## monoclinic Ga2O3, zinc–iron complex (Zn_Ga–Fe_Ga), charge 0, spin 2, on the Ga site with 4 O at a mean 1.84 Å and the Ga site with 6 O at a mean 2.00 Å, about C1 symmetry, nucleus: Ga with 6 O at 1.92 to 2.06 Å, 3.07 Å from the atom with the most spin
hybrid DFT (HSE06) results
quadrupole coupling eQVzz/h of ⁶⁹Ga: 19.0 MHz
field-gradient asymmetry η: 0.33
net spin on the atom (in its Voronoi cell): 0.005 electrons
net s spin on the atom (in its PAW sphere): 0.002 electrons
net p spin on the atom (in its PAW sphere): 0.004 electrons
net d spin on the atom (in its PAW sphere): 0.001 electrons

## wurtzite GaN in P63mc, B on Ga's site next to Be on Ga's site, charge 0, spin 1/2, about Cs symmetry, nucleus: Ga with 4 N at 1.94 to 1.98 Å, 4.02 Å from the atom with the most spin, mean of 2 alike
DD-PBE0 on HSE06 geometries results
quadrupole coupling eQVzz/h of ⁶⁹Ga: -8.59 MHz
net spin on the atom (in its Voronoi cell): 0.005 electrons